According to r²SCAN, a (112)-oriented Mn₄Fe₃Al surface [Cm, #8] has a surface energy of 1.9 J/m². At the r²SCAN level, a (001)-oriented inverse spinel MgAl₂O₄ surface [P4₁22, #91] shows a surface energy of 1.8 J/m². In the lab, MgAl2O4 (spinel, Fd-3m) shows a mean surface energy of 1.8 J/m² (surface enthalpy, derived indirectly, oxide melt solution calorimetry).